DFT results

Sn4AgIr3Sr2 (space group P-4m2) / r²SCAN / real permittivity ε′ at 633 nm: -6.1 / Im(ε) at 633 nm: 11
Al2Au4Cu3 (space group C2/m) / r²SCAN / real permittivity ε′ at 633 nm: -14 / Im(ε) at 633 nm: 11
SnIn2Ba (space group P2_1/m) / r²SCAN / real permittivity ε′ at 633 nm: 2.6 / Im(ε) at 633 nm: 24
Y4SiS3 (space group Pm-3m) / r²SCAN / real permittivity ε′ at 633 nm: 0.45 / Im(ε) at 633 nm: 6.0
Rh3RuLa2As4 (space group P-4m2) / r²SCAN / real permittivity ε′ at 633 nm: 3.2 / Im(ε) at 633 nm: 19
FeCaBa2O6 (space group Fm-3m) / r²SCAN+U / real permittivity ε′ at 633 nm: 6.5 / Im(ε) at 633 nm: 0.05
SnIn3Ag12 (space group P4/mmm) / r²SCAN / real permittivity ε′ at 633 nm: -20 / Im(ε) at 633 nm: 6.5
Zn5RuTi6 (space group Cmmm) / r²SCAN / real permittivity ε′ at 633 nm: -0.69 / Im(ε) at 633 nm: 25
Sn6As5 (space group C2/m) / r²SCAN+rVV10 / real permittivity ε′ at 633 nm: -12 / Im(ε) at 633 nm: 35
CuPt2Fe (space group P4/mmm) / r²SCAN / real permittivity ε′ at 633 nm: -7.2 / Im(ε) at 633 nm: 28
SnAu8Cu2 (space group C2/m) / r²SCAN / real permittivity ε′ at 633 nm: -13 / Im(ε) at 633 nm: 9.8
Ca3Cu4Al4 (space group I-43m) / r²SCAN / real permittivity ε′ at 633 nm: -9.4 / Im(ε) at 633 nm: 21
Pt3IrSc2Si4 (space group P-4m2) / r²SCAN / real permittivity ε′ at 633 nm: 5.4 / Im(ε) at 633 nm: 16
Au6SrSi (space group R-3m) / r²SCAN / real permittivity ε′ at 633 nm: -5.0 / Im(ε) at 633 nm: 25
In4YSrO8 (space group R3m) / r²SCAN / real permittivity ε′ at 633 nm: 1.2 / Im(ε) at 633 nm: 1.7
ZnPdIrLa2 (space group P4/nmm) / r²SCAN / real permittivity ε′ at 633 nm: -3.9 / Im(ε) at 633 nm: 23
Au11Mg (space group Cmmm) / r²SCAN / real permittivity ε′ at 633 nm: -13 / Im(ε) at 633 nm: 3.2
IrNi3B2 (space group C2/m) / r²SCAN / real permittivity ε′ at 633 nm: -3.2 / Im(ε) at 633 nm: 18
MoW2Ta3 (space group Cmmm) / r²SCAN / real permittivity ε′ at 633 nm: -3.1 / Im(ε) at 633 nm: 15
ordered Mg1.5Zn0.5Pd (space group P4/mmm) / r²SCAN / real permittivity ε′ at 633 nm: -14 / Im(ε) at 633 nm: 12
PdRhMg4Ge2 (space group P-6m2) / r²SCAN / real permittivity ε′ at 633 nm: -0.62 / Im(ε) at 633 nm: 20
AlCoFeGe (space group F-43m) / r²SCAN / real permittivity ε′ at 633 nm: 0.51 / Im(ε) at 633 nm: 21
Ca3Pd2Pt (space group P4/mmm) / r²SCAN / real permittivity ε′ at 633 nm: -14 / Im(ε) at 633 nm: 9.9
Pt9PdNb2 (space group P4/mmm) / r²SCAN / real permittivity ε′ at 633 nm: -3.4 / Im(ε) at 633 nm: 43